With r²SCAN, we obtain for the La4Mg5Y(101) surface (space group P4/mmm, tetragonal) (film 11.4 angstroms in thickness) an E_vac − E_F of 2.96 eV.

Calculations on Al4Co8ScZr3 (space group Pm-3m, cubic) with PBEsol+DMFT yield a maximum dynamically screened moment of a d shell in the paramagnetic state of 0.325 μ_B, a largest instantaneous d-shell magnetic moment of 1.422 μ_B and a mass enhancement m*/m of 1.539.

Calculations on BeMn3Se4 (space group P-43m, cubic) with PBEsol (remark: not the ground state) yield a longitudinal sound velocity v_l (polycrystalline) of 4.296 km s⁻¹, a polycrystalline shear wave velocity of 1.943 km s⁻¹, a θ_D from elastic constants of 230.8 K and a hole effective mass m_h* harmonically averaged over directions of 0.707 m₀.

With N12, we obtain for the Ag5Ba6Pd(100) surface (space group Cmmm, orthorhombic) (film 8.4 angstroms in thickness) a calculated bandgap of 0.00 eV.

Calculations on Re replacing Pt (Re_Pt) (10-fold site) in Ge2Pt3 (space group Cmcm, orthorhombic) (site fraction 1/18) with HSE06 yield a mean density of states in a window of roughly ±0.4 eV centred on E_F of 0.306 states/eV per atom.

With HSEsol, we obtain for Mg replacing W (Mg_W) in alpha-tungsten carbide (x_Mg = 2.78%) a mean density of states in a window of roughly ±0.4 eV centred on E_F of 0.144 states/eV per atom.

With r²SCAN, we obtain for Ni replacing Ir (Ni_Ir) (next to 1 Fe and 7 Ga) in FeGa5Ir6 (space group C2/m, monoclinic) (site fraction 1/12) an a-axis length of 7.356 Å, a unit cell dimension b of 12.81 Å, a c of 4.256 Å, a mean distance between the dopant and its 8 nearest neighbours of 2.548 Å and a relative change in volume per atom of -1.026 %.

With v2-sregTM, we obtain for a neutral Pt vacancy (V_Pt) (next to 12 Mo) in Mo8Pt3W (space group P2/m, monoclinic) (simulation box of 24 atoms) a mean density of states in a window of roughly ±0.4 eV centred on E_F of 0.908 states/eV per atom.

With HSE06, we obtain for a neutral S vacancy (site 2 of 4) in CdS (space group R3m) (32-atom cell) an avg. 1NN radial relaxation around the defect (+ outward, − inward) of -0.225 Å and a maximum displacement of a host atom from its unrelaxed position of 0.633 Å.

Calculations on the Al2Au8Zn(001) surface (space group P-1, triclinic) (film 6.6 angstroms in thickness) with SOGGA (remark: doubtful: it includes the strain energy of another functional's geometry) yield a surface formation energy of 1.15 J m-2.

With LDA, we obtain for the (0001) surface of hcp Hf (space group P63/mmc) (7.5 Å film) a mean density of states in a window of roughly ±0.2 eV centred on E_F of 1.664 states/eV per atom.

Calculations on Al2C3NO2Ti8 (space group Cm, monoclinic) with r²SCAN yield a calculated density of 4.596 g/cm^3, an average nearest-neighbour interatomic distance of 2.195 Å, an a-axis length of 24.49 Å, a unit cell dimension b of 3.008 Å, a c of 5.210 Å and a cell angle beta (conventional cell) of 102.3 degrees.

With LDA, we obtain for a two-dimensional (2D) nanosheet of bismuth telluride (Bi2Te3) (space group R3m, rhombohedral) (2-layer-thick film) an energy of cleavage of 0.28 J m-2.

With r²SCAN, we obtain for Cd3Se4Sn (space group P4/mmm, tetragonal) a mean density of states in a window of roughly ±0.4 eV centred on E_F of 0.135 states/eV per atom.

With r2SCAN+D3(BJ)-ATM, we obtain for Au replacing Tl (Au_Tl) in PdTlY (space group P31m, trigonal) (site fraction 1/9) a mean density of states in a window of roughly ±0.4 eV centred on E_F of 0.587 states/eV per atom.

Calculations on Ag3Au2CuIn8 (space group P1, triclinic) with MACE-MPA-0 (machine-learned potential) yield a formation energy from the elements of -0.09 eV/atom.